{"formula": "hydroxylated α-cristobalite SiO2(101) (single silanols, 4.9 OH/nm²)", "case": "surface O atom (bonded to H and Si, and to Hf of the adsorbate; level with the adsorbate-free surface's top heavy atom) beside the adsorbed product of the step Hf-O-H* + HfCl4 → Hf-O-HfCl3* + HCl (earlier: HfCl4 binds at O-H and loses Cl as HCl, then H2O replaces the grafted group's Cl with OH, releasing HCl (three times)), coverage 0.61 × 10¹⁴ cm⁻²", "xc": "r2SCAN ΔSCF on r2SCAN+rVV10 geometries", "remark": "its lab check passed, but had no case like this; the product may have lower forms", "O 1s core-electron binding energy (CEBE) from the adsorbate-free substrate's vacuum level on a scale anchored to one measured line [eV]": 539.83, "O 1s binding energy shift relative to the substrate peak [eV]": 1.86, "initial-state contribution to the substrate-referenced oxygen 1s binding-energy shift [eV]": 1.72, "O 1s core-level shift from the substrate line (final-state part only) [eV]": 0.14}